Simulation summary

An O atom (bonded to 1 Si at 1.57 Å and 1 Hf at 1.96 Å with an angle of 158°; 4.3 Å from the defect's centre; 0.8 Å into the amorphous SiO2 from the interface) at interstitial H (charge -1; 0.5 Å into the amorphous SiO2 from the interface) in a stack of amorphous SiO$_{2}$ with a monoclinic HfO$_{2}$(001) overlayer was studied in HSE06 ΔSCF (remark: atoms' shifts narrowly missed their lab check; one small model of the interface), where its O 1s core-level shift relative to the same atom in the defect-free structure equals -0.26 eV.

interstitial oxygen near the interfaces of a Hf$_{0.5}$Zr$_{0.5}$O$_{2}$/SiO$_{2}$ bilayer dielectric on Si(001) (0.2 Å into the amorphous SiO2 from interface 3, the second interface of SiO2 with Hf0.5Zr0.5O2, bonded to 1 Hf + 2 Si at charge -2, Fermi level at the VBM of Si, against O2 molecules) was studied in r2SCAN (remark: one site in one model; not checked against measurements), where its formation energy of the -2 charge state equals -2.49 eV.

the aqueous cleavage of the Si-O bond of SiF-O at a corner of the prism Si6O9, on the edge between its two triangles, whose other corners bear H (a cluster model of SiO2) by HF with H3O⁺ (3 more waters included explicitly, 1 mol dm⁻³ etchant with its components already associated, proceeds associatively, not by the lowest path found) was studied in ωB97M-V/SMD//B3LYP-D4 (remark: this method missed its lab check), where its ΔG‡ at 25 °C (maximum rise in G from the reactants or any prior minimum) equals 63.6 kJ mol⁻¹.

Tc on Sn's site in rutile SnO2 [P42/mnm] (in its lowest form at each charge) was studied in HSE06 (remark: the supercell may bias an open shell's anisotropy; not checked against measurements), where its change in defect formation energy at -1.5% volumetric strain under hydrostatic deformation, charge state 0 equals -56 meV, its change in defect formation energy at +1.5% volumetric strain under hydrostatic deformation, charge state 0 equals 55 meV, its change in defect formation energy at -2% biaxial strain in the (001) plane for charge state 0 equals -94 meV, its change in defect formation energy at +2% biaxial strain in the (001) plane for charge state 0 equals 90 meV, its ΔE$_{f}$ (q = 0) at -1% strain under uniaxial stress along [100] equals -10 meV and its ΔE$_{f}$ (q = 0) at +1% strain under uniaxial stress along [100] equals 9 meV.

Within HSE06, silver replacing hafnium in monoclinic hafnia [P2$_{1}$/c] (defect charge +2, electron spin 1/2, point symmetry ~C1) is found to have a summed spin population Σρ(Ag) of 0.00 electrons, a summed spin population Σρ(Hf) of -0.03 electrons and a summed spin population Σρ(O) of 1.03 electrons.

Within HSE06 on r2SCAN geometries, an O atom (neighbours Ga at 1.78 Å (which has 3 O), Zn at 2.01 Å (5 O), In at 2.12 Å (5 O); 2.69 Å from the defect) at an O vacancy holding one H (charge +1; as H on metal; the missing O was bonded to 2 Ga and 1 Zn; nearest metals Ga at 1.8 Å, Ga at 1.9 Å, Zn at 2.2 Å, Ga at 2.9 Å and Zn at 3.4 Å) in amorphous oxide with a metal composition of In:Ga:Zn = 1:3:2 (remark: such values missed their lab check; a learned potential made the glass) is found to have a ¹⁷O quadrupolar coupling constant C_Q of 4.88 MHz and a quadrupolar asymmetry parameter η$_{Q}$ of 0.89.

the reaction Ni(EtCp)2* → Ni(cyclo[C(CHCH3)CHCHCHCH])(EtCp)* + H* on Ni/Si-terminated NiSi(111) precovered with 2.6 H per nm² (1.54 nm² surface supercell) was studied in harmonic transition-state theory on optB88-vdW//rev-vdW-DF2 (remark: the same calculation in rev-vdW-DF2 missed its lab check on clean surfaces' barriers; may be too fast, as any rise to the separated fragments isn't counted), where its base-10 logarithm of the forward reaction rate constant in s⁻¹ at 200 °C equals 5.0, its base-10 logarithm of the forward reaction rate constant in s⁻¹ at 300 °C equals 6.5 and its base-10 logarithm of the forward reaction rate constant in s⁻¹ at 400 °C equals 7.6.

free-standing graphene with a divacancy and a single Cl atom (transition-state structure for through-plane transport) was studied in r2SCAN+rVV10 (remark: bonds of the sheet break open; within the noise), where its 3rd highest harmonic frequency of the guest with the sheet frozen, imaginary given as negative equals -69 cm-1.

Within HSE06 ΔSCF on r2SCAN+rVV10 geometries, a C atom (in C10H28GeO2SbSi2; bonded to 3 H and Si; one of 6 alike) of the adsorbed product of the step O-Ge(OEt)3* + Sb(SiMe3)3 → O-Ge(OEt)2(Sb(SiMe3)2)* + SiMe3(OEt) (earlier: Ge(OEt)4 binds at O-H and loses OEt as EtOH) on α-cristobalite SiO2(101) with 4.9 single silanols per nm² (coverage 0.61 per nm²) (remark: its lab check passed, but had no case like this; the product may have lower forms; less sure, as electrons probably drifted into a level that the hole pulls down) is found to have a C 1s binding energy (referenced to the vacuum level of the adsorbate-free surface, calibrated to one measured line) of 289.69 eV.

Co2PdTa4Se12 [C2/m] (r2SCAN structure, axes b < a < c) was studied in HSE06 (remark: without dispersion, so weakly bound layers or chains may lie too far apart; its Fermi surface is small, so slight doping could change this greatly; this method found a gap on its coarse mesh, which may be false), where its average Fermi velocity equals 5.82 ×10⁵ m/s.

dissociation of adsorbed NHNH into 2 adsorbed NH on Ir(100) was studied in rev-vdW-DF2 (remark: this method missed its lab check), where its E$_{a}$ from the adsorbed reactant equals 0.55 eV and its TS energy vs. gas-phase reactant equals -2.71 eV.

An H atom (of a hydroxyl; nearest O at 0.984 and 1.88 Å; its O has Zn at 1.97 Å (which has 4 O), Zn at 2.06 Å (3 O), Zn at 2.36 Å (5 O)) at interstitial H (charge -1; as a hydroxyl; nearest metals Zn at 2.5 Å, Zn at 2.6 Å, Zn at 2.7 Å, Zn at 2.8 Å and Zn at 2.9 Å) in amorphous Ga-Zn oxide (Ga:Zn = 1:5) was studied in HSE06 on r2SCAN geometries (remark: such values missed their lab check, which had only other elements; a learned potential made the glass; metals trap two of the electrons, and in HSE06 such forms are almost never as stable as charge +1; includes a lasting rearrangement of the glass), where its ²H quadrupole coupling constant C_Q equals 0.239 MHz and its quadrupolar asymmetry parameter η$_{Q}$ equals 0.05.

the gas-phase dissociative electron attachment e⁻ + LaCp2Br → LaCp2 + Br⁻ was studied in B2GP-PLYP-D3(BJ)//ωB97X-D3(BJ) (remark: not checked against measurements), where its reaction threshold energy from thermochemistry at 0 K equals 1.63 eV.

The recoil ejection of O from the surface of initially bare Cu(111), then modified (added O: 13.7 per nm²) (kick along the outward normal to the O atom, which has 3 O-Cu bonds to the surface and is outermost, 0.66 nm² cell at 0 K) was studied in r2SCAN molecular dynamics (remark: not checked against measurements), where its estimated asymptotic outward kinetic energy of O for an initial recoil energy of 9.509 eV equals 2.77 eV.

a missing Se atom near the interface between an amorphous Al$_{2}$O$_{3}$ overlayer and monolayer WSe$_{2}$ (monolayer WSe$_{2}$ side of interface 1, 1.6 Å in, site with 3 W neighbours) was studied in HSE06+D3(BJ) (remark: one site in one model; one charge is only metastable; includes a wider rearrangement of the stack; this method missed its lab check), where its energy separation from the monolayer WSe$_{2}$ VBM up to the (-1/-2) transition level equals 1.86 eV, its (-1/-2) thermodynamic charge transition level referenced to the conduction-band minimum of monolayer WSe$_{2}$, positive downward equals -0.11 eV, its (-1/-2) charge transition level above the a-Al$_{2}$O$_{3}$ VBM equals 4.29 eV and its (-1/-2) charge transition level below the CBM of amorphous Al$_{2}$O$_{3}$ equals 1.15 eV.

Within HSE06, the complex formed by germanium replacing gallium and iron replacing gallium in gallium(III) nitride (GaN) (total magnetization (μB): 5 for q = +1, 4 for q = 0) is found to have an E(+/0) - E$_{VBM}$ of 2.20 eV and an E$_{CBM}$ - E(+/0) of 1.02 eV.